Computed values

thiourea (CH4N2S) (space group Pnma) (at 2 GPa) was studied in vdW-DF, where its computed band gap equals 3.2 eV.
Within DFT-LDA, Li4FeAs2 (space group Immm) is found to have a computed band gap of 0.0 eV.
Within HSE06 hybrid DFT, Mg2AlSi2 (space group Immm) (-1.6% uniaxial strain along [010]) is found to have a computed band gap of 0.0 eV.
Within r2SCAN meta-GGA, Hf2Re3Fe (space group R-3m) is found to have a computed band gap of 0.0 eV.